First-principles data

formula, symmetry, system, method, result
hexagonal yttrium platinum antimonide (YPtSb), P6_3mc, element: Sb, "PBEsol, harmonic", "PBEsol frequency of the lowest zone-center optical mode (imaginary given as negative) 69 cm-1; PBEsol wavenumber of the highest mode at q = 0 with no LO-TO correction 197 cm-1; minimum phonon wavenumber over wave vectors that double the unit cell (DFT-PBEsol, negative when imaginary) 49 cm-1; largest imaginary phonon frequency from PBEsol (shown as negative, 0 if none) 0 cm-1; maximum phonon frequency (PBEsol) 202 cm-1; PBEsol mean phonon frequency ⟨ω⟩ 124 cm-1"
LiSrLaI6, P-31c, -, r2SCAN, net magnetization 0.00 μB/atom